{"formula": "Mg2CdZn3O6", "sg": "P3m1, no. 156", "case": "-0.8% equibiaxial strain in (10-10)", "xc": "r2SCAN meta-GGA", "static εr": 17.4}
{"formula": "B4P2AsSb", "sg": "P-4m2, no. 115", "xc": "DFT (PBEsol)", "transverse wave speed cT in a polycrystalline solid [km/s]": 5.197, "θD from the mean sound velocity [K]": 714.4}
{"formula": "LaYTl2S4", "sg": "P2/m, no. 10", "case": "+1.6% equibiaxial strain in (001)", "xc": "r2SCAN meta-GGA", "volume per atom [Å³ per atom]": 28.3}
{"formula": "TiNb2Al9", "sg": "Fmmm, no. 69", "case": "at p = 2.5 GPa", "xc": "DFT (PBEsol)", "DOS near EF (about ±0.4 eV) [states/eV per atom]": 0.280}
{"formula": "CoSi", "sg": "Pnma", "case": "+1% uniaxial strain along [010]", "xc": "DFT (PBEsol)", "volume per atom [Å³ per atom]": 11.3}
{"formula": "In3AlPSb3", "sg": "P3m1, no. 156", "xc": "DFT (PBEsol)", "volume per atom [Å³ per atom]": 30.8}
{"formula": "V2MoO8", "sg": "Cmm2, no. 35", "case": "+2% biaxial strain in (001), no Poisson relaxation", "xc": "r2SCAN meta-GGA", "ΔE vs. the undeformed cell [meV/atom]": 13.39, "average in-plane stress (tensile positive) [GPa]": 7.892}
{"formula": "LaCuPt2Zn2", "sg": "Cccm", "xc": "rev-vdW-DF2", "DOS near EF (about ±0.4 eV) [states/eV per atom]": 0.428}
{"formula": "Rb5AuI4", "sg": "I4/mmm, no. 139", "xc": "DFT (PBEsol)", "elastic tensor component C13 [GPa]": 2.80, "elastic tensor component C33 [GPa]": 27.15, "elastic tensor component C44 [GPa]": 2.70, "ν_VRH": 0.295, "longitudinal wave velocity of the polycrystalline aggregate [km/s]": 2.123, "transverse wave speed cT in a polycrystalline solid [km/s]": 1.145}
{"formula": "κ-Co3AlC", "sg": "Pm-3m", "xc": "PBEsol+DMFT", "highest long-lived on-site d-electron moment in the paramagnetic (PM) phase [μB]": 0.208, "largest instantaneous d-shell moment m_inst [μB]": 1.418, "quasiparticle mass enhancement": 1.555}
{"formula": "Sc3N2", "sg": "P-3m1, no. 164", "xc": "DFT (PBEsol)", "elastic tensor component C33 [GPa]": 231.9, "elastic tensor component C44 [GPa]": 46.81, "orientationally averaged unscreened plasma frequency [eV]": 3.400, "unscreened plasma energy in the basal plane [eV]": 4.029, "c-axis unscreened plasma energy [eV]": 1.486, "(ρλ)_avg over directions [10⁻¹⁶ Ω m²]": 19.31}
{"formula": "ordered NaCl0.5I0.5", "sg": "I-42d, no. 122", "xc": "r2SCAN meta-GGA", "static εr": 4.0}